First-principles data

r²SCAN+rVV10 run on rhombohedral Ta2SiS2 (R-3m, rhombohedral) finished: electronic DOS in a window of about ±0.2 eV centered on the Fermi energy = 0.314 states/eV per atom
GLLB-SC run on orthorhombic AlB3N4 (Pmm2, orthorhombic) finished: theoretical lowest direct band-gap energy E_dir = 5.578 eV
DFT-PBE run on hexagonal ZrCl3 (P6_3/mcm, hexagonal) (remark: doubtful: it includes the strain energy of another functional's geometry) finished: E_f = -1.79 eV/atom; vs experimental value: ZrCl3 (phase not stated): formation enthalpy -171 kcal/mol (298 K)
DFT-PBE run on monoclinic HfSrSb6 (Cm, monoclinic), pressure: 6 GPa finished: unit-cell parameter a = 8.948 angstrom, b = 8.353 angstrom, unit-cell edge length c = 5.699 angstrom, density = 8.029 g/cm³, average nearest-neighbour interatomic distance = 2.978 angstrom, shortest Hf nearest-neighbour distance = 2.976 angstrom